Hg₂OBr in C2/c, no. 15 was studied in r2SCAN+D4, where its magnetic moment equals 0.00 μB per atom. Within r²SCAN, Ti4TaP5 in P-6m2 is found to have a magnetic moment of 0.00 μB per atom. Within r²SCAN, Sn₃GaSrK₃ in Cc, no. 9 is found to have a magnetic moment of 0.00 μB per atom. Within r2SCAN+rVV10, NbSiSe in P4/nmm is found to have a magnetic moment of 0.00 μB per atom. ZnCrSbTe in R3m, no. 160 was studied in r²SCAN (remark: the magnetic order is undecided), where its magnetic moment equals 0.77 μB per atom. Within r2SCAN+rVV10, Pb₄Ba₃Te₅Se₂ in R3̄m, no. 166 is found to have a magnetic moment of 0.00 μB per atom. Cu₂LiRbS₃ in P4₂/mmc, no. 131 was studied in r²SCAN, where its magnetic moment equals 0.00 μB per atom. Within HSE06, KLiF2 in I-42d is found to have a magnetic moment of 0.00 μB per atom. NaZnF3 in Im-3 was studied in r²SCAN, where its magnetic moment equals 0.00 μB per atom. SiHIF₂ in P2₁, no. 4 was studied in r2SCAN+D4, where its magnetic moment equals 0.00 μB per atom. Pb₂BaCl₆ in P3̄1m, no. 162 was studied in HSEsol, where its magnetic moment equals 0.00 μB per atom. ZnMg₂N₂ in P6₃/mmc, no. 194 was studied in r2SCANh, where its magnetic moment equals 0.00 μB per atom. Within r2SCAN+rVV10, cesium periodate (CsIO₄) in I4₁/a, no. 88 is found to have a magnetic moment of 0.00 μB per atom. Fe₅LiS₈ in R3̄m, no. 166 was studied in r²SCAN, where its magnetic moment equals 0.34 μB per atom. PdRbBr₃ in Pm3̄m, no. 221 was studied in r²SCAN, where its magnetic moment equals 0.00 μB per atom. Ag2CdGeS4 in Pmn21 was studied in r²SCAN, where its magnetic moment equals 0.00 μB per atom. FeAg₃Cl₆ in P2₁/c, no. 14 was studied in r2SCAN+rVV10, where its magnetic moment equals 0.00 μB per atom. Al₂Mn₃Li₅O₁₀ in P1̄, no. 2 was studied in PBE, where its magnetic moment equals 0.00 μB per atom. cadmium metaborate (CdB₂O₄) in Ama2, no. 40 was studied in r²SCAN, where its magnetic moment equals 0.00 μB per atom. neodymium monotelluride (NdTe) in Fm3̄m, no. 225 was studied in r2SCAN+rVV10 (remark: 4f moments left out), where its magnetic moment equals 0.00 μB per atom. TiAg₂BaS₄ in I4̄2m, no. 121 was studied in r²SCAN, where its magnetic moment equals 0.00 μB per atom. Within vdW-DF-cx, alpha-magnesium chloride in R3̄m, no. 166 is found to have a magnetic moment of 0.00 μB per atom. IrNbSi in Pnma, no. 62 was studied in PBE, where its magnetic moment equals 0.00 μB per atom. Within r²SCAN, PdTl₂Cl₄ in P4/mmm, no. 123 is found to have a magnetic moment of 0.00 μB per atom. Within PBEsol, AlPtLa in Pnma, no. 62 is found to have a magnetic moment of 0.00 μB per atom. Mo₂Na₃Br₉ in P6̄2m, no. 189 was studied in r2SCAN+rVV10, where its magnetic moment equals 0.00 μB per atom. Within PBE, W₂CaO₇ in R3̄m, no. 166 is found to have a magnetic moment of 0.00 μB per atom. FeMnCuTe₃ in Cc, no. 9 was studied in r²SCAN, where its magnetic moment equals 0.00 μB per atom. Within r²SCAN, Ag₅Cs₄O₁₀ in P2/m, no. 10 is found to have a magnetic moment of 0.05 μB per atom. ZnAgKF₆ in R3̄m, no. 166 was studied in r²SCAN, where its magnetic moment equals 0.00 μB per atom. Within r2SCAN+rVV10, AgLuSe₂ in P3̄m1, no. 164 is found to have a magnetic moment of 0.00 μB per atom. Within r²SCAN, Bi₂CdCa in I4/mmm, no. 139 is found to have a magnetic moment of 0.00 μB per atom.